DFT results

| compound | space group | system | functional | remark | result |
|---|---|---|---|---|---|
| perovskite GdScO3 | - | (001) film at +1% biaxial strain, space group P21/m, pseudocubic axes a ≤ b, single domain at 0 K and fixed strain | r2SCAN+rVV10 with PBEsol's Born charges and ε∞ | not checked against measurements | average static permittivity ⟨ε<sub>s</sub>⟩ 25.4; through-thickness static relative permittivity 22.4; static dielectric constant along a 25.0; static relative permittivity along the b axis 28.9; static ε<sub>r</sub> along c 22.3 |
| an isolated pair of neutral B and Si atoms | - | lowest electronic state found, relative to the separate atoms | scalar-relativistic ωB97M-V | not checked against measurements | two-body interaction energy at 0.7 Å separation 78.35 eV; two-body interaction energy at 0.8 Å separation 51.19 eV; two-body interaction energy at 0.9 Å separation 34.32 eV; two-body interaction energy at 1 Å separation 22.82 eV; two-body interaction energy at 1.1 Å separation 14.60 eV; two-body interaction energy at 1.2 Å separation 8.822 eV |
| the gas-phase reaction CoCl2(NCMe) → CoCl2 + MeCN | - | NCMe: acetonitrile | r2SCAN-D4//PBE0-D3(BJ) | this method missed its lab check | bond dissociation energy at 298 K (as an enthalpy) 84.9 kJ/mol |
| palladium silicide (Pd<sub>2</sub>Si) | #189 | Si vacancy, the 2c Si site | LAK + defect scattering theory | not checked against measurements; the crystal distorts easily, so it may depend on the cell; a host atom left its site as it relaxed; may depend on the cell's size | direction-averaged residual resistivity per atomic percent in the dilute limit 44.2 μΩ cm per at.% |
| CHC* dissociation into CH* and C* on the Si-terminated NiSi<sub>2</sub>(111) surface | - | - | r2SCAN+rVV10//rev-vdW-DF2 | the same calculation in rev-vdW-DF2 missed its lab check; the surface itself rearranges | activation energy from the adsorbed reactant 2.52 eV |
| wurtzite GaN | P63mc | Ni on Ga's site, with the pure elements as reservoirs | r2SCAN with HSE06 band edges | not checked against measurements | formation energy with the Fermi level at midgap 2.86 eV; stable charge state q at midgap E<sub>F</sub> 0.00 e |
| gaseous AlH3(AsH3) | - | name: (arsine)trihydridoaluminium | CCSD(T)//ωB97X-D3(BJ) | not checked against measurements | first vertical ionization energy 10.41 eV; IE_ad 9.17 eV; adiabatic electron affinity EA_ad (anion fragments into a weakly bound complex) 0.59 eV; vertical detachment energy of the anion (weakly bound fragments) 2.80 eV |
| MoBr* → Mo* + Br* on Si-terminated tetragonal MoSi<sub>2</sub>(112) | - | - | rev-vdW-DF2 | this method missed its lab check | activation energy from the adsorbed reactant 0.91 eV |
| gaseous Hf(vinyl)(OMe)3⁺ | - | doublet, cation of: trimethoxo(vinyl)hafnium | ωB97X-D3(BJ) | - | zero-point energy 4.483 eV |
| N_O defect in a-In-Ga-O (In/Ga = 1/1) | - | at an O site originally bonded to Ga at 1.82 Å, Ga at 2.01 Å, In at 2.16 Å, In at 2.20 Å | DFT-r2SCAN | a learned potential made the glass; not checked against measurements, and a related check on crystals missed; a single hole may be bound too weakly; one site in one model; includes a lasting rearrangement of the glass | charge-state transition level (0/−) under the CBM 0.48 eV; charge-state transition level (0/−) referenced to the VBM 1.00 eV |
| amorphous Ga-Zn oxide (Ga:Zn = 2:1) | - | Ga atom (neighbours O at 1.79, 1.84 and 1.90 Å; H at 1.64 Å; nearest metal Ga at 3.00 Å; 1.64 Å from the defect) at an O vacancy holding one H (charge +1; as H on metal; the missing O was bonded to 3 Ga; nearest metals Ga at 1.8 Å, Ga at 2.0 Å, Ga at 2.3 Å, Ga at 3.3 Å and Zn at 3.4 Å) | DFT-r2SCAN | not checked against measurements; a learned potential made the glass; without the cell's charged background, about 0.2 eV higher per unit of positive charge; with the core hole its sign may differ | initial-state contribution to the Ga 1s binding energy shift from the average over Ga atoms in the defect-free film 0.67 eV; initial-state ΔBE(Ga 1s) vs. the same atom without the defect 0.46 eV |
| gallium phosphide (GaP) | #216 | in tension along [111], other stresses relaxed | DFT-r2SCAN | - | min. phonon freq. (15% tensile strain, small-supercell q-points, excl. Γ acoustic modes, imaginary if < 0) 2.40 THz |
| monoclinic hafnium oxide | #14 | Mo incorporated on the Hf sublattice, charge 0, spin 1, about C1 symmetry, nucleus: O with 1 Mo at 2.01 Å and 2 Hf at 2.06 to 2.15 Å, 2.01 Å from the atom with the most spin | DD-PBE0 on HSE06 geometries | - | isotropic hyperfine interaction with the oxygen-17 nucleus -1.41 MHz; anisotropic ¹⁷O hyperfine coupling constant b (A∥ = a + 2b) -2.57 MHz; ¹⁷O quadrupole coupling constant -2.39 MHz; net spin within the atom's Voronoi cell 0.052 electrons |
| zinc-blende boron phosphide | - | O incorporated on the P sublattice, charge +1, no free-carrier scattering, 1e20 defects/cm³ | PBEsol (partly with r2SCAN force constants) + T-matrix and Boltzmann transport | the same calculation in r2SCAN missed its lab check on dopants that give free carriers | κ<sub>L</sub> at 200 K 327 W/m·K; κ<sub>L</sub> at 400 K 157 W/m·K; κ<sub>L</sub> at 600 K 111 W/m·K |
| gas-phase addition pathway from WO<sub>2</sub>Cl<sub>2</sub> + CH<sub>3</sub>OH to WO(CH<sub>3</sub>O)(OH)Cl<sub>2</sub> | - | - | ωB97X-D3(BJ) | - | distance in the product between the formerly bonded H and O atoms 4.22 angstrom; Mayer bond order between the formerly bonded H and O atoms in the product 0.00; r_W–O (new bond, product geometry) 1.85 angstrom; W-O Mayer BO (bond formed, product) 1.21; r_H–O (new bond, product geometry) 0.96 angstrom; H-O Mayer BO (bond formed, product) 0.93 |
| Ni ad-cluster of 6 atoms on Ta(110) | - | unreacted with the surface | r2SCAN+rVV10 | this method missed its lab check | energy of the heaped or upright form less the flat-lying form 1.63 eV |
| the aqueous oxidation of the In-As bond of In(OH)2(H2O)-AsH2 (a cluster model of InAs) by H2O2 | - | 3 further explicit waters, etchant at 1 mol/L, multistep oxidation | r2SCAN-D4/SMD//B3LYP-D4 | this method missed its lab check; B3LYP-D4 and ωB97M-V disagree, so the saddle may be misplaced; the metal has fewer neighbors than in many solids, so may react far more easily than its film; the metal may hold too few waters; ωB97M-V's barriers on metals are below measured ones | ΔG‡(25 °C, largest rise from reactants or any earlier minimum) 73.9 kJ/mol; log10 of the Eyring rate constant per bond (s⁻¹) at 25 °C and 1 M etchant -0.2 |
| gas-phase addition pathway from MoO<sub>2</sub>F<sub>2</sub> + HCHO to Mo(HCOO)(OH)F<sub>2</sub> | - | - | transition-state theory with Eckart tunneling on CCSD(T)//ωB97X-D3(BJ) | not checked against measurements; needs a change of spin, so may be far slower; may be far slower at low pressure; its basis overbinds saddles with such heavy atoms, so the barrier is probably too low | log10 of the high-pressure-limit rate constant (cm³ molecule⁻¹ s⁻¹) for the singlet pathway at 100 °C -40.1; log10 of the high-pressure-limit rate constant (cm³ molecule⁻¹ s⁻¹) for the singlet pathway at 200 °C -35.2; log10 of the high-pressure-limit rate constant (cm³ molecule⁻¹ s⁻¹) for the singlet pathway at 300 °C -31.8; log10 of the high-pressure-limit rate constant (cm³ molecule⁻¹ s⁻¹) for the singlet pathway at 400 °C -29.4 |
| the reaction CH3CH2CH2* → CH3CHCH2* + H* on Si-terminated NbSi2(10-12) | - | - | optB88-vdW//rev-vdW-DF2 | the same calculation in rev-vdW-DF2 missed its lab check | activation energy from the adsorbed reactant 1.50 eV |
| non-polar orthorhombic (Pbcn) HfO2 with Sc on 12.5% of the cation sites and Nb on 12.5% of the cation sites | - | stress-free, one quasi-random Hf24Sc4Nb4O64 cell | DFT-r2SCAN | not checked against measurements | E − E_Pca2_1 -1.9 meV per formula unit |
| wurtzite Al0.67Sc0.33N with Zn on 2.08% of the cation sites and O on 2.08% of the anion sites | - | stress-free, one quasi-random Al31Sc16ZnN47O cell | DFT-HSE06 | the same calculation in r2SCAN+rVV10 missed its lab check | electromechanical coupling coefficient k_t² 24.9 % |
| an isolated pair of neutral Mn and Rh atoms | - | lowest electronic state found, relative to the separate atoms | scalar-relativistic r2SCAN | not checked against measurements | two-body interaction energy at 2 Å separation -1.880 eV |
| Mo (bcc)/OsSi (CsCl prototype) junction with both layers (110)-oriented | - | listed from the bottom up, matched at 11:6 surface cells, strained by up to 1.4%, each crystal's close-packed rows turned from the last one's by 9° | DFT-r2SCAN | an idealized interface | Mo–OsSi interlayer spacing (Mo bottom, OsSi top) 2.30 angstrom; shortest cross-interface Mo-Si distance, bottom Mo to top OsSi 2.47 angstrom; shortest cross-interface Mo-Os distance, bottom Mo to top OsSi 2.57 angstrom |
| diamond cubic Si | Fd-3m | Pt on Si's site next to interstitial F, charge 0, spin 1/2, about Cs symmetry, nucleus: Pt with 4 Si at 2.25 to 2.35 Å, part of the defect and with the most spin | DD-PBE0 on HSE06 geometries | transition-metal guests' couplings missed their lab check; sensitive to the k-mesh; much of the isotropic part may be the PAW potential's error; the orbital term is left out, and may be large | average of the three principal values of the ¹⁹⁵Pt hyperfine tensor -313 MHz |